Formula & Space group & System & Functional & Remark & Result \\
\hline
wurtzite AlN & P63mc & B on Al's site next to Si on Al's site, charge +1, C1 symmetry, local vibrational mode: the 2nd highest of 4 & DFT (r2SCAN) & may lie within the host's longitudinal optical band & mode frequency (harmonic) 922 cm⁻¹; harmonic wavenumber ν̃ after ¹¹B → ¹⁰B isotope substitution of the defect boron atom 946 cm⁻¹ \\
adsorbate-free Mo(110) & - & band of the C-O stretch of O bonded to C and two Mo (the lower in wavenumber of 2 such; one mode per cell) at the reacting site after the step W(CO)6 → W(CO)5* + CO*, 1.1 nm² per periodic cell & r²SCAN+rVV10 & such values missed their lab check in r2SCAN+rVV10; the product may have lower forms & harmonic normal-mode frequency 1086 cm⁻¹ \\